Simulation summary

Pt₂Zn₂Zr (space group P2₁/m, monoclinic) by DFT (r2SCAN) => formation energy -0.80 eV/atom